{"formula": "gas-phase reaction CoCp(CO)(NH3) → CoCp(NH3) + CO", "xc": "CCSD(T)//PBE0-D3(BJ)", "remark": "a ground state's spin is unsure; the program warned about an electronic state", "enthalpy of bond dissociation at 298 K [kJ/mol]": 109.1}
{"formula": "gas-phase reaction SiF3(OAc) → SiF3 + OAc", "xc": "CCSD(T)//PBE0-D3(BJ)", "remark": "not checked against measurements; the program warned about an electronic state", "enthalpy of bond dissociation at 298 K [kJ/mol]": 531.3}